Simulation summary

Within r²SCAN, KSbF6 in R-3 is found to have an average volume per atom of 14.6 Å^3/atom. C16H22N2O4S in P1 (at 2 GPa) was studied in PBEsol+D3, where its direction-averaged hole mass mh (harmonic mean) equals 1.108 mₑ. Within vdW-DF2, the Pd-In compound Pd2In3 in P-3m1 (biaxial ε∥ = -1%, (10-10) plane) is found to have a DOS within ~0.2 eV of EF of 0.313 states/eV per atom. Ca2Ti2As2OCl2 in I4/mmm (biaxial ε∥ = -1.5%, (001) plane) was studied in PET-OMat-S (machine-learned potential), where its ΔE vs. the undeformed cell equals 5.417 meV/atom and its mean in-plane normal stress in the tension-positive convention equals -3.028 GPa. the Cr-Al compound Cr8Al in C2/m (lattice parameters set to V8Al values) was studied in r²SCAN, where its DOS within ~0.2 eV of EF equals 0.861 states/eV per atom. NaYSn2O6 (sodium yttrium tin oxide) in P4/mmm was studied in SevenNet-l3i5+D3(BJ) (machine-learned potential) (remark: without LO-TO splitting), where its maximum zone-center phonon frequency (no LO-TO splitting) equals 753 cm^-1. Within r²SCAN, Ir2HgGa in Fm-3m is found to have a DOS within ~0.2 eV of EF of 0.312 states/eV per atom, an avg. Fermi velocity vF of 7.558 10⁵ m/s, a GH of 12.36 GPa, a Young's modulus E in the Hill approximation of 36.40 GPa, a single-crystal elastic constant C11 of 269.6 GPa and a single-crystal elastic constant C12 of 192.3 GPa. Within SevenNet-0 (machine-learned potential), Ba2C2I in C2/c (remark: doubtful: it relaxed to a cell whose proportions differ from the given one's by over 8%) is found to have a B0 of 26 GPa. Within DFT-LDA, PtTa2Te6 (platinum tantalum telluride) in C2/m is found to have a DOS within ~0.2 eV of EF of 0.535 states/eV per atom. Within r²SCAN, Ti6C (titanium carbide) in P-31m is found to have an average volume per atom of 15.8 Å^3/atom. KAgO2 in Cmcm was studied in HSE, where its theoretical band gap Eg equals 2.63 eV. HfMo6P4 in P-6m2 was studied in GGA-PBEsol, where its DOS within ~0.4 eV of EF equals 0.664 states/eV per atom. Within TPSS, ZnO2 (zinc oxide) in P4_2/mnm (remark: doubtful: it includes the strain energy of another functional's geometry) is found to have a total energy with respect to the Pa-3 structure of 530.2 meV/atom. Within GGA-PBEsol, Mo2Co in I4/mcm (-0.75% uniaxial strain along [110]) is found to have a theoretical band gap Eg of 0.00 eV. Within r2SCAN-L, Bi5As4S in Immm is found to have a DOS within ~0.2 eV of EF of 0.491 states/eV per atom. Within PBEsol+SOC, Mn2C (manganese carbide) in I4/mcm is found to have a magnetic moment of 0.41 μB/atom. Within HSE, CdAl4SbAs3Se in Pm (+2.25% biaxial strain in the (100) plane, other dimensions held) is found to have a theoretical band gap Eg of 1.39 eV. Within TASK, Ag2HgGeS2Te2 in Aem2 (remark: doubtful) is found to have a direction-averaged hole mass mh (harmonic mean) of 0.852 mₑ. Within GGA-PBEsol, the Ta-W-Mo compound TaW2Mo13 in P4/mmm is found to have a min. optical phonon freq. at Γ (imag. as negative) of 124.0 cm^-1. Sr2CN2F2 in P-3m1 was studied in GGA-PBEsol, where its theoretical smallest valence-to-conduction band gap at the same k-point equals 3.790 eV. Fe4Ni2AlGa in P-4m2 was studied in GGA-PBEsol, where its DOS within ~0.2 eV of EF equals 0.598 states/eV per atom, its spin polarisation of the electronic states near the Fermi level equals -18.39 % and its largest on-site spin moment equals 2.590 Bohr magnetons. PbCd5S4Se2 in P3m1 was studied in BEEF-vdW, where its direction-averaged hole mass mh (harmonic mean) equals 0.427 mₑ. NpI3 (neptunium iodide) in P6_3/m was studied in HSE (remark: not the ground state), where its largest on-site spin moment equals 3.913 Bohr magnetons. L12 TiAl3 in Pm-3m (+1.5% biaxial strain in the (001) plane) was studied in GGA-PBEsol, where its DOS within ~0.2 eV of EF equals 0.606 states/eV per atom, its avg. Fermi velocity vF equals 5.108 10⁵ m/s, its ΔE vs. the undeformed cell equals 4.352 meV/atom and its mean in-plane normal stress in the tension-positive convention equals 3.131 GPa. CdSiBr6 in R-3 was studied in AM05, where its average volume per atom equals 27.5 Å^3/atom. Within GGA-PBEsol, CmS2 in P21/m (+1.6% uniaxial strain along [001]) is found to have a frequency of the highest optical mode at Γ in the computed cell of 304.5 cm^-1, a largest on-site spin moment of 6.547 Bohr magnetons, a ΔE vs. the undeformed cell of 2.050 meV/atom and a uniaxial stress σ (positive in tension) of 2.154 GPa. Within GGA-PBEsol, MgCo2O3 (magnesium cobalt oxide) in C2/m is found to have a magnetic moment of 1.00 μB/atom. Within GGA-PBEsol, SnPdTe3Se in P3m1 is found to have an average volume per atom of 25.5 Å^3/atom. Within GGA-PBEsol, TiNb9 in P4/mmm is found to have a theoretical band gap Eg of 0.00 eV. InAuAs2 (indium gold arsenide) in C2/m (biaxial ε∥ = +1.6%, (001) plane) was studied in r²SCAN, where its cell length a equals 11.76 angstrom, its cell parameter along the b axis equals 3.745 angstrom, its c lattice constant equals 4.335 angstrom, its mass density equals 8.434 g/cm3, its mean NN distance equals 2.606 angstrom and its min. As–1NN distance equals 2.500 angstrom. Ba2LaAcO4Cl2 in Amm2 was studied in MACE-MPA-0 (machine-learned potential) (remark: without LO-TO splitting), where its maximum zone-center phonon frequency (no LO-TO splitting) equals 536 cm^-1. Within HSE06+BSE, HgB2C8N8 in P-3m1 (at 0.5 GPa) is found to have a binding energy of the lowest Q = 0 exciton of 1.878 eV and a refractive index at λ = 589 nm from the Bethe–Salpeter equation of 1.650.